compound, space group, system, measured, functional, result
ilmenite-type MgSiO3, -, "Y_Mg defect, site fraction 1/8", "undoped MgSiO3 (enstatite, Pbca): band gap 8.8 eV (300 K, normal-incidence specular reflectance)", r2SCAN, computed largest eigenvalue gap in the neighborhood of the Fermi level 6.627 eV
HfTiGe2O8, Imm2, -, -, HSE06, computed energy band gap 3.5 eV
Ti6CuAl, P-6m2, "Al_Ti^{0} defect (site 1 of 2), 24-atom supercell", -, r2SCAN, average outward displacement of the defect's nearest neighbors -0.011 angstrom; largest displacement of a host atom 0.072 angstrom
Sc2Se3, P21/m, "(100) surface plane, t_film = 13.0 Å", -, HISS, electron affinity (EA) 5.3 eV
PbCdSnTe3, Imm2, "(100) surface plane, t_film = 8.8 Å", -, vdW-DF2, electron affinity (EA) 4.7 eV
La2YScO6, R3, -, -, r2SCAN, orientationally averaged effective hole mass (harmonic average) 1.549 m_0; G_VRH 48.65 GPa; Hill-averaged Young's modulus 129.9 GPa; LaYO3–LaScO3 mixing energy (R-3 endmembers as reference) 6.525 meV per atom; νH 0.335; isotropic aggregate VP 5.944 km/s
IrPtSn4, P4/mmm, "(101) surface plane, t_film = 14.8 Å", -, HSEsol, computed energy band gap 0.0 eV
Ge2TeSe2S4, C2/m, -, -, rev-vdW-DF2, electronic DOS in a window of about ±0.4 eV centered on the Fermi energy 0.171 states/eV per atom; Ge2TeSe6–Ge2TeS6 mixing energy (C2/m endmembers as reference) 17.83 meV per atom